Computed values

HSE06 predicts that monoclinic SnS$_{2}$O$_{8}$ (C2/m) (at 2 GPa) has a mean electron effective mass of 0.69 m_e. PBEsol+D3 predicts that RbGeCl3 (R-3) has a mean electron effective mass of 1.28 m_e. AK13 predicts that rhombohedral Cd$_{3}$Al$_{2}$S$_{5}$Se (R3) has a mean electron effective mass of 0.42 m_e. TPSS predicts that orthorhombic BaSr$_{2}$CaS$_{4}$ (Cmmm) (remark: doubtful) has a mean electron effective mass of 0.43 m_e. PBEsol gives rosiaite (PbSb$_{2}$O$_{6}$) (+1.5% uniaxial strain along [1-100], other dimensions held) a mean electron effective mass of 0.40 m_e. rVV10 gives monoclinic C$_{12}$H$_{16}$ZnN$_{2}$S$_{8}$ (C2/m) a mean electron effective mass of 2.16 m_e. r2SCAN predicts that triclinic CaMgMo$_{2}$N$_{6}$ (P1) (+2% biaxial strain in the (010) plane, other dimensions held) has a mean electron effective mass of 0.90 m_e. r²SCAN+rVV10 gives Be2Zn5S7 (R3m) (+3% biaxial strain in the (0001) plane, other dimensions held) a mean electron effective mass of 0.25 m_e. mBJ predicts that cubic Pb$_{7}$SnS$_{8}$ (Fm$\bar{3}$m) has a mean electron effective mass of 0.21 m_e. SCAN gives trigonal Hf$_{4}$SnS$_{9}$Se (P3m1) a mean electron effective mass of 0.56 m_e. optPBE-vdW gives HfS2O6 (P-3m1) a mean electron effective mass of 0.89 m_e. SCAN+rVV10 gives trigonal PbCd$_{2}$SeTe$_{2}$ (P3m1) (at 2 GPa) a mean electron effective mass of 0.65 m_e. PBEsol predicts that orthorhombic Sr$_{3}$SiO (Pnma) (remark: doubtful: the gap is so narrow that the bands may be inverted) has a mean electron effective mass of 0.12 m_e. r²SCAN+D3(BJ) gives orthorhombic CdPbO$_{2}$ (Pmm2) (at 8 GPa) a mean electron effective mass of 0.40 m_e. SCAN+rVV10 gives trigonal Sr$_{2}$CdZnO$_{2}$Se$_{2}$ (P3m1) (on the lattice of Sr2CdZnO2S2) a mean electron effective mass of 0.23 m_e. r2SCAN predicts that triclinic CuV$_{2}$O$_{6}$ (P$\bar{1}$) (remark: doubtful) has a mean electron effective mass of 3.61 m_e.